Calculated properties

* ordered Sc0.5Al0.5N (space group P3m1, trigonal), -1.2% biaxial strain in the (0001) plane: DFT (PBEsol) theoretical band gap 3.07 eV
* B2NAs (space group P-4m2, tetragonal), +2% biaxial strain in the (100) plane: HSE06 hybrid DFT theoretical band gap 0.68 eV
* Cu3In2GaO6 (space group C2/m, monoclinic): B3LYP theoretical band gap 2.26 eV
* ordered CsI0.25Cl0.75 (space group Im-3m, cubic): DFT-LDA theoretical band gap 4.27 eV
* Al2InN3 (space group P-3m1, trigonal): GW (G₀W₀@PBE) theoretical band gap 3.58 eV
* Ga3As2Sb (space group I-4m2, tetragonal): HSE06 hybrid DFT theoretical band gap 0.90 eV
* TiMoCo6 (space group P-6m2, hexagonal): DFT (PBEsol) theoretical band gap 0.00 eV
* NaTlS2 (space group R-3m, rhombohedral): r2SCAN0 theoretical band gap 2.40 eV